First-principles data

## clean (110)-oriented RuAl surface, surface Ru atom (bonded to H, 6 Al and 4 Ru, and to B of the adsorbate; 0.1 Å above the adsorbate-free surface's top heavy atom; one of 2 alike) beside intact adsorbed BH3, adsorbed at an areal density of 1.00/nm²
RPBE ΔSCF on r2SCAN+rVV10 geometries results
remark: its lab check passed, but had no case like this; partly dissociated, with a bond stretched by over 18%
Ru 3d5/2 binding energy shift relative to the substrate peak: 0.36 eV